Simulation summary

## Al substituting for Si at the coincidence interface of Pnma NiSi(010) with Ta-terminated WC-type TaN(0001), one solute atom per 1.42 nm², matched at 5:19 surface cells, rotated by 7.4°, TaN strained by 3.5% and -3%
r²SCAN results
remark: not checked against measurements; an idealized interface, with no sites tried inside the TaN; the host has moments that may be an artifact; the conductor would break within itself first
free-surface segregation energy (substitutional, bulk NiSi reference, solute on the NiSi fracture face, negative = binding): -0.60 eV